| compound | space group | case | method | result |
|---|---|---|---|---|
| LiMn3 | Fm-3m | - | r2SCAN meta-GGA | bulk elastic modulus 54 GPa |
| Bi₂InCdNa | P2/m, monoclinic | - | r²SCAN+rVV10 | E_f -0.17 eV/atom |
| Cs2ZnGe4S10 | I-4 | start: r²SCAN | GW (G₀W₀@r²SCAN) | calculated bandgap 4.48 eV |
| Ba₂SrCa₂B₃O₉Cl | C222₁, orthorhombic | - | r2SCAN meta-GGA | net magnetization 0.00 μ_B/atom |
| Mg₂LiSi₄N₇ | P2₁, monoclinic | - | HSE06 hybrid DFT | average volume per atom 10.1 Å^3/atom |
| ZnGeSiO₅ | Pnma, orthorhombic | - | r2SCAN meta-GGA | calculated bandgap 3.62 eV |
| GaO(CO2)F | P63mc | - | r²SCAN+rVV10 | E_f -1.79 eV/atom |
| HfSc₃H₈ | R3̄m, rhombohedral | - | r2SCAN meta-GGA | ρ 5.01 g/cm^3; ΔE vs. competing phases 8 meV atom⁻¹; cohesive energy per atom 3.80 eV/atom; electronic DOS g(E_F) 0.21 per eV per atom |
| TiZr₂N₂ | C2/m, monoclinic | - | r2SCAN meta-GGA | shear modulus 123 GPa; Young modulus 306 GPa |
| chromium silicon telluride | R3̄, rhombohedral | element: Cr | r²SCAN+U+V (U and V by linear response) | maximum local magnetic moment (r2SCAN+U+V) 3.81 μ_B |
| Zn₅Au₃La | P4/nmm, tetragonal | - | r2SCAN meta-GGA | E_f -0.40 eV/atom |
| Ag₄BaO₃ | P1̄, triclinic | - | r2SCAN meta-GGA | ρ 7.48 g/cm^3; ΔE vs. competing phases 29 meV atom⁻¹; cohesive energy per atom 3.60 eV/atom; electronic DOS g(E_F) 0.13 per eV per atom |
| CaFe2ScN3 | P2/m | - | r2SCAN meta-GGA | E_f -0.85 eV/atom |
| Zn2O | P-4m2 | - | r2SCAN meta-GGA | average volume per atom 12.7 Å^3/atom |
| Sn₃GaAs₅ | R3m, rhombohedral | - | r²SCAN+rVV10 | average volume per atom 25.8 Å^3/atom |
| Co₂MoTiGe₂ | Pmn2₁, orthorhombic | - | r²SCAN+rVV10 | calculated bandgap 0.00 eV |